the aqueous cleavage of the Si-N bond of Si(OH)3-N(SiH3)2 (a cluster model of silicon nitride) by water (helped by acetic acid), 3 further explicit waters, etchant at 1 mol/L, associative path by PBE0-D3(BJ)/SMD//B3LYP-D4 (remark: this method missed its lab check; ωB97M-V's Si-N barriers are far below those from measured etch rates) → Gibbs energy barrier at 25 °C (largest rise from the reactants or any minimum reached first) 78.8 kJ/mol, log10 of the Eyring rate per bond in s⁻¹ (25 °C, 1 mol/L of etchant) -1.0
4H-SiC, magnesium–beryllium defect pair (Mg_Si–Be_Si), 4H polytype, charge -1, spin 1/2, on the hexagonal site of Si and the hexagonal site of Si, about C1 symmetry, nucleus: Mg with 4 C at 2.06 to 2.19 Å, part of the defect, 2.17 Å from the atom with the most spin by PBEsol on HSE06 geometries (remark: may be spin-contaminated; the isotropic part lacks core polarization) → isotropic ²⁵Mg hyperfine coupling a 3.36 MHz, axial ²⁵Mg hyperfine coupling b (A∥ = a + 2b) 1.46 MHz
(V_N + F) near the interface of GaN(0001) with overlying Al2SiO5, interface 2 (Al2SiO5 on N-polar GaN(000-1)), 0.8 Å into the GaN by DFT-r2SCAN (remark: one site in one model; a metastable level in HSE06; includes a wider rearrangement of the stack; its depth differs with its charge; the same calculation in HSE06 missed its lab check) → transition level above valence band of GaN (+1/0) 1.09 eV
antipolar o-ZrO2 (Pbca) with 6.25% Nd cation substitution compensated by 1.56% vacancies on the O sublattice, 0% biaxial strain relative to the polar phase's (001) plane, lowest-energy orientation for this phase, one Zr30Nd2O63 SQS cell by HSE06 on r2SCAN+rVV10 geometries (remark: not checked against measurements; 4f levels left out) → calculated band gap (counting any defect levels) 4.95 eV
Pt(CH3C(O)CHC(CH2)O)(acac) adsorbed on Pt(111), acac: acetylacetonate by rev-vdW-DF2 (remark: this method missed its lab check) → formation energy (against Pt(s), CH4(g), H2O(g) and H2(g)) 9.89 eV
near-interface Al_Ga in an a-Al2O3/a-InGaZnO4 stack, 2.2 Å from interface 1 in a-InGaZnO4, coordinated by 5 O by DFT-r2SCAN (remark: one site in one model; includes a wider rearrangement of the stack; involves a charge at which the stack's own anions bond to each other; the same calculation in HSE06 missed its lab check) → effective correlation energy U (charge +1) -0.83 eV
the reaction AlH3(N(CH3)3)* → AlH3* + N(CH3)3* on Mo(110) precovered with 14.3 Al per nm², 1.12 nm² cell by r2SCAN+rVV10//rev-vdW-DF2 (remark: the same calculation in rev-vdW-DF2 missed its lab check on clean surfaces' barriers) → activation barrier from the adsorbed reactant 0.92 eV, energy of the transition state relative to the gas-phase reactant -1.22 eV
Ruddlesden-Popper Ca4Ti3O10, (001) film at +2% biaxial strain, space group Pc, the ideal Ruddlesden-Popper cell's axes a ≤ b, single domain at 0 K and fixed strain by r2SCAN+rVV10 with PBEsol's Born charges and ε∞ (remark: this method missed its lab check; the Ruddlesden-Popper cell can't hold tilts that may lower it; the cell is polar, so this may be a frozen ferroelectric's response) → mean static permittivity 63.7, static permittivity normal to the film 29.3, static permittivity along a 80.8, static permittivity along b 80.8, static permittivity along c 29.3